Calculated properties

| Compound | Symmetry | Theory | Atomic volume [Å3/atom] |
|---|---|---|---|
| tetragonal Sc2RhIr4AlB2 | P4/mbm | r2SCAN meta-GGA | 13.2 |
| monoclinic SrSc2TiS6 | P21/c | r2SCAN meta-GGA | 21.7 |
| tetragonal LiMgGaAlPbBi | P4/mmm | r2SCAN meta-GGA | 23.5 |
| orthorhombic Bi2InOsO7 | Amm2 | r2SCAN meta-GGA | 13.5 |
| orthorhombic HfNiAs2 | Pnma | r2SCAN+rVV10 | 17.0 |
| FeAuSi2 | P21 | r2SCAN meta-GGA | 13.9 |
| monoclinic Zn4InP5 | P21/m | r2SCAN+rVV10 | 19.6 |
| cubic Fe3PdN | Pm-3m | r2SCAN meta-GGA | 11.4 |
| Y6CrGe | P21/m | r2SCAN meta-GGA | 28.9 |
| monoclinic Ca5Ru2N6 | C2/c | r2SCAN meta-GGA | 15.2 |
| orthorhombic Ni2FeF7 | C2221 | r2SCAN+U | 11.4 |
| Y2FeRu | I4/mmm | r2SCAN meta-GGA | 20.5 |
| rhombohedral CaMo4Au2 | R-3m | r2SCAN meta-GGA | 18.7 |
| AuRhGe2S6 | Pc | r2SCAN+rVV10 | 20.9 |
| monoclinic RuNF2 | C2/m | r2SCAN+rVV10 | 11.3 |
| monoclinic GeB2Se5 | C2/c | r2SCAN+rVV10 | 25.2 |